{"compound": "cubic Pt", "space_group": "Fm-3m", "system": "(3 -1 1) surface plane, unreconstructed, vicinal to (100)", "method": "RPBE on rescaled PBEsol geometries", "remark": "not checked against measurements", "E_surf [J/m2]": 1.54}
{"compound": "gas-phase protolysis ScCp2Cl + N2H4 → Sc(NH2NH)Cp2 + HCl", "method": "PBE0-D3(BJ)//ωB97X-D3(BJ)", "remark": "the same calculation in ωB97M-V missed its lab check on transition metals' reaction enthalpies", "enthalpy change of the reaction at 298 K [kJ/mol]": 87.4}
{"compound": "amorphous oxide with a metal composition of In:Ga:Zn = 1:2:1", "system": "O atom (bonded to 1 In, 1 Ga and 1 Zn; 3.92 Å from the defect) at interstitial H (charge +1; as a hydroxyl; nearest metals Ga at 2.4 Å, Ga at 2.8 Å, Ga at 2.8 Å, Zn at 2.8 Å and Ga at 2.9 Å)", "method": "LAK on r2SCAN geometries", "remark": "such values missed their lab check; a learned potential made the glass; includes a lasting rearrangement of the glass", "electric quadrupole coupling constant C_Q of the O-17 nucleus [MHz]": 4.22}
{"compound": "aminated m-HfO2(001) (3.8 μ-NH2 nm⁻², 3.8 μ-OH nm⁻²)", "system": "surface Hf atom (bonded to 5 O and N, and to N of the adsorbate; 1.1 Å below the adsorbate-free surface's top heavy atom) beside intact adsorbed Hf(NMe2)4, coverage 0.95 per nm²", "method": "PBEsol ΔSCF on r2SCAN+rVV10 geometries", "remark": "its lab check passed, but had no case like this; the surface is metastable, as it has a lower form; at best metastable, as a reacted form is lower; less sure, as electrons probably drifted into a level that the hole pulls down; less sure for a transition metal in a compound", "ΔBE(Hf 4f7/2) vs. the substrate peak [eV]": -0.11}
{"compound": "4H-SiC", "system": "Pt at the Si position (PtSi), 4H polytype, charge -2, spin 1, on the hexagonal site of Si, about C3v symmetry", "method": "r2SCAN on HSE06 geometries", "remark": "the ground state is unsure", "combined contribution of all carbon atoms to the net spin magnetisation [electrons]": 1.00, "combined contribution of all platinum atoms to the net spin magnetisation [electrons]": 0.72, "combined contribution of all silicon atoms to the net spin magnetisation [electrons]": 0.28}
{"compound": "hydroxylated anatase TiO2(001), with 4.7 terminal OH per nm²", "system": "Ti atom (in F2HOTi; bonded to 2 F and O, and to 2 O of the surface) of the adsorbed product of the step O-TiF3* + H2O → O-TiF2(OH)* + HF (earlier: TiF4 binds at O-H and loses F as HF), coverage 0.78 per nm²", "method": "r2SCAN ΔSCF on r2SCAN+rVV10 geometries", "remark": "its lab check passed, but had no case like this; the real surface's full reconstruction is left out; its calibration, in a metal, may not carry over; the product may have lower forms; less sure, as electrons probably drifted into a level that the hole pulls down; less sure for a transition metal in a compound", "BE(Ti 2p3/2) relative to E_vac of the surface prior to adsorption (single-line experimental calibration) [eV]": 463.84}
{"compound": "single Ru adatom on Cu(100) with 0.25 ML W substituted into the top layer", "method": "GGA-PBEsol", "remark": "a lower site may have been missed; the adatom is metastable, as it's lower once it enters or rearranges the surface; the adatom is partly embedded, or the surface buckles under it; probably depends on the cell's size; the added element's arrangement is assumed", "place-exchange energy with a surface atom [eV]": 0.329}
{"compound": "cobalt adatom on aluminum (110)", "method": "r2SCAN+rVV10", "remark": "the adatom is metastable, as it's lower once it enters or rearranges the surface", "distance to the closest Al atom at the energetically most favorable site [Å]": 2.21, "adatom height at the lowest-energy site, relative to the outermost atom of the clean surface [Å]": 0.45, "magnitude of the adatom's Hirshfeld magnetic moment (spin only) at the lowest-energy site [Bohr magnetons]": 0.00}
{"compound": "amorphous oxide with a metal composition of In:Ga:Zn = 3:1:1", "system": "random O atom, defect-free", "method": "r2SCAN with half a core hole", "remark": "such values missed their lab check; a learned potential made the glass", "O K-edge XANES centroid energy (min. of 64 sites, range 528–548 eV, broadening 1 eV, calibrated to the expt. ZnO peak) [eV]": 537.95, "spectral centre of mass of the O K-edge absorption (528 to 548 eV, 1 eV smearing, calibrated using the measured peak of ZnO, maximum among 64 sites) [eV]": 539.31, "1σ spread of the O K-edge absorption centroid over 64 sites [eV]": 0.28, "site-averaged O K-edge NEXAFS centroid for the 15 atoms with a first coordination shell of 2 In and 1 Ga (528–548 eV window, 1 eV broadening, calibrated to the experimental peak position of ZnO) [eV]": 538.65, "site-averaged O K-edge XANES centroid for O coordinated by 2 In + 1 Ga + 1 Zn (7 sites, range 528–548 eV, broadening 1 eV, aligned to the experimental ZnO peak) [eV]": 538.83, "site-averaged O K-edge NEXAFS centroid for the 5 atoms with a first coordination shell of 2 In and 2 Zn (528–548 eV window, 1 eV broadening, calibrated to the experimental peak position of ZnO) [eV]": 538.62}
{"compound": "w-AlN", "system": "Hf–vacancy complex (HfAl–VN), charge +1, spin 1/2, about Cs symmetry, nucleus: Hf with 4 N at 2.04 to 2.88 Å, part of the defect and with the most spin", "method": "DD-PBE0 on HSE06 geometries", "spin-up minus spin-down electron count in the atom's Voronoi cell [electrons]": 0.354}
{"compound": "gaseous BH2(OH)", "system": "name: hydroxyborane", "method": "binary-encounter-Bethe (BEB) theory on Hartree-Fock orbitals with an ωB97M-V threshold", "remark": "this method missed its lab check", "total electron-impact ionization cross section at the peak [Å²]": 4.20}
{"compound": "Mo3Al", "space_group": "Pm-3n", "system": "Ni migration by the vacancy mechanism, on Mo's site, paired with a vacancy of Mo", "method": "PBEsol on r2SCAN geometries", "remark": "not checked against measurements; an upper bound; activation energies built on it missed their lab check", "diffusion barrier along [010] [eV]": 2.94, "upper bound on the migration barrier for three-dimensional diffusion [eV]": 3.12, "highest transition-state energy among the impurity hops, referenced to the ground-state impurity–vacancy complex [eV]": 1.93}
{"compound": "alpha-Al2O3", "space_group": "R-3c", "system": "Ca on Al's site next to Zr on Al's site, charge +1, spin 1/2, about C1 symmetry, nucleus: Zr with 6 O at 2.01 to 2.09 Å, part of the defect, 5.37 Å from the atom with the most spin", "method": "HSE", "remark": "the isotropic part is numerically unsure by about 3 MHz; the isotropic part lacks core polarization", "smallest-magnitude principal value of the ⁹¹Zr hyperfine tensor [MHz]": -0.05, "⁹¹Zr principal hyperfine coupling constant of intermediate magnitude [MHz]": 0.14, "⁹¹Zr hyperfine interaction tensor eigenvalue of greatest magnitude [MHz]": 0.15}
{"compound": "amorphous In-Ga-Zn oxide (In:Ga:Zn = 3:2:1)", "system": "In atom (bonded to 5 O; 3.89 Å from the defect) at an O vacancy holding two H (charge 0; as two H on metals; the missing O was bonded to 2 In, 1 Ga and 1 Zn; nearest metals Zn at 1.7 Å, Ga at 2.0 Å, In at 2.8 Å, In at 2.8 Å and In at 3.2 Å)", "method": "r²SCAN", "remark": "such values missed their lab check, which had only other elements; a learned potential made the glass; includes a lasting rearrangement of the glass", "¹¹⁵In nuclear quadrupole coupling constant (C_Q) [MHz]": 270, "EFG asymmetry parameter η": 0.65}
{"compound": "rock-salt MgO", "system": "N–N complex (NO–NO), charge +3, spin 1/2, about C2v symmetry", "method": "PBEsol on HSE06 geometries", "combined contribution of all magnesium atoms to the net spin magnetisation [electrons]": 0.11, "combined contribution of all nitrogen atoms to the net spin magnetisation [electrons]": 0.80, "combined contribution of all oxygen atoms to the net spin magnetisation [electrons]": 0.09}
{"compound": "glassy Ga2O3", "system": "O atom (bonded to 4 Ga; 3.95 Å from the defect) at an O vacancy (charge 0; the missing O was bonded to 4 Ga; nearest metals Ga at 1.2 Å, Ga at 1.7 Å, Ga at 2.2 Å, Ga at 2.5 Å and Ga at 3.5 Å)", "method": "r²SCAN", "remark": "such values missed their lab check; a learned potential made the glass", "electric quadrupole coupling constant C_Q of the O-17 nucleus [MHz]": 2.99, "EFG asymmetry parameter η": 0.67}
{"compound": "Ga vacancy near the Al2O3/In0.5Ga0.5As(110) interface", "system": "5.0 Å into the In0.5Ga0.5As from interface 1, the upper (110) face of In0.5Ga0.5As against Al2O3, at a site bonded to 4 As, Fermi level at the VBM of In0.5Ga0.5As, against α-Ga", "method": "HISS", "remark": "one site in one model; the defect moves or rebonds away from this site; not converged with the cell's size; a hybrid's energy for a metal is a doubtful reference; not checked against measurements", "defect formation energy E_f for q = 0 [eV]": 3.55}
{"compound": "aqueous cleavage of the Hf-O bond in Hf(OH)3-OAl(OH)2(H2O) (cluster model of doped or mixed HfO2) by H2O2 with its O-O bond intact", "system": "3 further explicit waters, etchant at 1 mol/L, a path on which the metal first binds the new group", "method": "ωB97M-V/C-PCM//B3LYP-D4", "remark": "this method missed its lab check; includes the metal's uptake of water; the metal may hold too few waters; forms with a further bridge, which can be much lower, were left out", "ΔG_PC relative to isolated reactants (T = 25 °C) [kJ/mol]": -90.8}
{"compound": "c-Si", "system": "Au–Cr complex (Au_Si–Cr_i), charge 0, spin 3/2, about C3v symmetry, nucleus: Si with 4 Si at 2.36 to 2.42 Å and 1 Cr at 2.75 Å, 2.75 Å from the atom with the most spin, mean of 3 alike", "method": "HSE", "remark": "may be spin-contaminated; sensitive to the k-mesh; the isotropic part lacks core polarization", "smallest-magnitude principal value of the ²⁹Si hyperfine tensor [MHz]": -0.57, "²⁹Si A-tensor principal component of second-largest magnitude [MHz]": 4.48, "²⁹Si principal hyperfine coupling constant of largest magnitude [MHz]": 5.70}
{"compound": "HfF4 (100)", "system": "ligand transfer F* + Al(CH3)3 → CH3* + AlF(CH3)2, which hands CH3 to a top Hf atom (originally bonded to 6 F; already with 1 CH3 in place of as many F), 1.52 nm² cell", "method": "ωB97M-V//r2SCAN+rVV10", "remark": "not checked against measurements", "relative energy of the most stable bound configuration found, referenced to the separated reactants [eV]": -1.54}
{"compound": "β-Si3N4", "system": "Si–Si complex (SiN–SiN), charge +1, spin 1/2, on the N site with 3 Si at a mean 1.73 Å and the N site with 3 Si at a mean 1.73 Å, about C3 symmetry, nucleus: N with 3 Si at 1.78 Å, 2.94 Å from the atom with the most spin", "method": "PBEsol on HSE06 geometries", "remark": "this charge is never the stable one", "isotropic ¹⁴N hfcc [MHz]": 5.19, "¹⁴N dipolar HFCC A_dip (A∥ = A_iso + 2A_dip) [MHz]": 2.96, "¹⁴N quadrupole coupling constant e²qQ/h [MHz]": -1.37, "spin-up minus spin-down electron count in the atom's Voronoi cell [electrons]": 0.059}
{"compound": "a Ga dangling bond (backed by three N) with added H near the interface of SiO2 on GaN(1-100)", "system": "0.6 Å into the GaN from interface 1", "method": "HISS", "remark": "one site in one model; a lower structure may be missing; the passivant doesn't stay bonded at the defect; the defect moves or rebonds away from this site; its depth differs with its charge; not checked against measurements", "energy required to remove the H atom to a free neutral atom at fixed defect charge +1 [eV]": 1.72}
{"compound": "Ru(0001), with a quarter layer of O in hcp hollows (2×2)", "system": "band of the antisymmetric deformation of CH3 bonded to C (the higher in wavenumber of 2 such; 3 modes per cell) at the reacting site after the step ZnEt2 → ZnEt* + Et*, 1.0 nm² cell", "method": "r2SCAN+rVV10", "remark": "such values missed their lab check in r2SCAN+rVV10; the product may have lower forms", "intensity-weighted band center in the harmonic approximation [1/cm]": 1483, "harmonic band position after H → D exchange [1/cm]": 1068}
{"compound": "bare Ta(110)", "system": "ordered monolayer of the phosphonic acid C6H6F9O3P (R-PO(OH)2 → RPO3H* + ½ H2, R = 1H,1H,2H,2H-perfluorohexyl), 3.26 molecules per nm², 1 per cell", "method": "rev-vdW-DF2", "remark": "this kind of calculation missed its lab check; such changes were mostly too negative", "WF shift vs. uncoated substrate [eV]": -2.22}
{"compound": "a-GaZnO (Ga:Zn = 2:1)", "system": "Zn atom (bonded to 4 O at 1.94 to 2.01 Å), defect-free, quenched sample 4", "method": "LAK on r2SCAN geometries", "remark": "such values missed their lab check; a learned potential made the glass", "nuclear quadrupole coupling constant C_Q of ⁶⁷Zn [MHz]": 9.1}
{"compound": "(101) surface of α-cristobalite SiO2 with a single-silanol density of 4.9 nm⁻²", "system": "surface O atom (bonded to Si, and to Si of the adsorbate; 0.1 Å above the adsorbate-free surface's top heavy atom) beside the adsorbed product of the step O-SiH2(NEt2)* + O3 → O-SiH(NEt2)(OOOH)* (earlier: SiH2(NEt2)2 binds at O-H and loses NEt2 as HNEt2), coverage 0.61 per nm²", "method": "r2SCAN on r2SCAN+rVV10 geometries", "remark": "the product may have lower forms", "Q_Bader of O (ground state) [e]": -1.62, "net Bader charge of the core-ionized oxygen atom, core-hole charge included [e]": -0.90}
{"compound": "Mg-doped Σ7 (321)[-111] symmetric tilt grain boundary of fcc Rh", "system": "substituting for Rh, 1.23 solute atoms per nm²", "method": "r2SCAN + Landauer transport", "remark": "this method missed its lab check on pure metals' clean boundaries; may not be converged", "solute-induced increase in specific grain boundary resistance [fΩ m²]": 0.032, "Sharvin-corrected specific resistance [fΩ m²]": 0.535, "mean electron reflectivity [%]": 55.3, "specific Landauer conductance (per unit area) [×10¹⁵ S/m²]": 1.033}
{"compound": "Ni/Si-terminated NiSi(010) with one Si atom 5.0 Å below the surface replaced by Sc", "system": "axes b < a < c", "method": "r2SCAN+rVV10 on rescaled rev-vdW-DF2 geometries", "remark": "the same calculation in rev-vdW-DF2 missed its lab check on pure metals", "substitution energy of Sc for Si relative to bulk Sc and bulk Si [eV]": 0.35}
{"compound": "excess bromine atom in a-TaN", "system": "mean over cells, no tunneling", "method": "PBEsol + harmonic transition-state theory on rescaled r2SCAN geometries and vibrations", "remark": "not checked against measurements; a saddle's energy may be too low, if the glass itself settled; a site's energy may be too low, if the glass itself settled; a most stable site has a host atom moved to another place, and a lower one may have been missed; mostly host atoms move at a saddle, so the prefactor is poor; a cell of the glass isn't fully settled; the settled glass's own saddles weren't calculated, which makes the barrier unsure; for H in metallic glasses such barriers are mostly above the measured ones; a learned potential made the glass; may be off by several orders of magnitude", "log₁₀(D/m² s⁻¹) at 25 °C": -93.3, "log₁₀(D/m² s⁻¹) at 100 °C": -76.1, "log₁₀(D/m² s⁻¹) at 400 °C": -45.5}
{"compound": "amorphous silicon oxycarbide with 9% C and no H (modelled as Si42C10O64)", "system": "reaction Si-C + HCl → Si-Cl + H-C of one molecule with one Si-C bond, at one 1.97 Å bond picked for a low transition state, with the attacked Si bonded to 2 O and 2 C, and the leaving C to 4 Si at angles of 84°, 104° and 129° to the bond", "method": "rev-vdW-DF2 on r2SCAN+rVV10 geometries", "remark": "barely checked against measurements; the glass is a bond-switching model; probably about 0.2 eV too low, to judge by coupled cluster on molecules", "saddle-point energy (isolated molecule + pristine glass taken as zero) [eV]": 1.19, "activation energy relative to the molecule's lowest-energy state next to the bond [eV]": 1.46}
{"compound": "amorphous oxide with a metal composition of In:Ga:Zn = 2:1:3", "system": "O atom (bonded to 1 In and 3 Zn; 3.29 Å from the defect) at interstitial H (charge -1; as H on metal; nearest metals Zn at 1.7 Å, In at 1.9 Å, Zn at 2.9 Å, Zn at 3.4 Å and Ga at 3.5 Å)", "method": "r²SCAN", "remark": "not checked against measurements; a learned potential made the glass; usually not the lowest form at this charge; includes a lasting rearrangement of the glass; without the cell's charged background, about 0.2 eV higher per unit of positive charge; with the core hole its sign may differ", "initial-state ΔBE(O 1s) vs. the O mean in the defect-free film [eV]": 0.17, "change in the atom's initial-state O 1s binding energy on introducing the defect [eV]": -0.12}
{"compound": "Al(C2H5)Cl2* dissociating to AlCl2* + C2H5* on Al/Cu-terminated θ-CuAl2 (101)", "method": "RPBE//rev-vdW-DF2", "barrier height from the adsorbed reactant to the transition state [eV]": 0.86, "transition-state level on the energy profile, with the gas-phase reactant as zero [eV]": 0.32}